Formula	Symmetry	Case	Method	Remark	Result
Si3O6S (110)	P1	-	r²SCAN	-	surface energy γ 1.75 J/m2
BaLuYSn2Se	I-4m2	(001) surface	r2SCAN+rVV10	-	surface energy γ 0.43 J/m2
LaCo3Ni2	P6/mmm	compare: mixture	LDA against the same mixture relaxed again	-	LDA energy relative to the mixture of competing phases 83 meV/atom
Ni3IrSe8	R-3	-	r²SCAN	-	bulk elastic modulus 91 GPa
Rb3Na2CuSb2	R-3m	(10-11) surface	r2SCAN+rVV10	-	semilocal IP 1.77 eV; E_vac − E_CBM (semilocal DFT) 0.45 eV
NaAuIn3Pb	P4/nmm	point defect H_i	r²SCAN	-	H binding energy (one added atom) -0.73 eV; ΔV on adding one H atom 6.0 Å^3; net spin moment change of the simulation cell after inserting one hydrogen atom 0.00 μ_B
ordered Hf0.5Zr0.5O2	P2_1/c	-	r²SCAN	-	area-averaged γ of the equilibrium crystal shape (ECS) 1.34 J/m2; Wulff area fraction of the main facet family 46 %; flatness of the equilibrium crystal shape 1; elongation of the equilibrium crystal habit 1.03; particle sphericity from the Wulff construction 0.87; formation energy of a 5 nm nanoparticle -3.629 eV atom⁻¹
Ag12PbMg5Ge6Se24 (10-1)	C2	-	r²SCAN	perhaps lowered by a distortion	surface energy γ 0.40 J/m2